Simulation summary

BaCa2MgSi2O8 (P-3); r2SCAN; electron DOS effective mass 0.43 m0; conduction band effective density of states Nc at room temperature 7.2e+18 per cm³; energy offset of the second conduction band from the first 0.47 eV; mh* 6.4 m0; density of states effective mass of holes 10 m0; effective density of states in the valence band at room temperature 8.4e+20 per cm³